crystal	space group	case	functional	remark	quadrupole coupling constant C<sub>Q</sub>(²⁷Al) [MHz]	net unpaired spin inside the atomic Voronoi polyhedron [electrons]
α-Al2O3	R-3c	Cl on O's site next to F on O's site, charge -1, spin 1/2, about C1 symmetry, nucleus: Al with 1 F at 1.80 Å, 2 O at 1.87 to 1.94 Å and 1 Cl at 2.43 Å, part of the defect and with the most spin	DD-PBE0 on HSE06 geometries	this charge is never the stable one	-8.31	0.257
AlN (aluminum nitride)	-	Zr at the Al position neighboring Ge at the Al position, charge +1, spin 1/2, about Cs symmetry, nucleus: Al with 4 N at 1.87 to 1.92 Å, 2.94 Å from the atom with the most spin, mean of 2 alike	r2SCAN on HSE06 geometries	this charge is never the stable one	-4.39	0.012